Calculated properties

formula, space group, system, functional, mean density of states in a window of roughly ±0.4 eV centred on E_F [states/eV per atom], spin polarisation near the Fermi level [%], net μ_spin per cell [Bohr magnetons], largest single-site spin moment (m_max) [Bohr magnetons]
orthorhombic Ru3Co3Ge2Si4, Amm2, "Va_Ru[0] (next to 2 Co, 4 Ge, 4 Ru and 4 Si), 36-atom host supercell", r²SCAN, 0.314, 31.41, 7.962, 1.112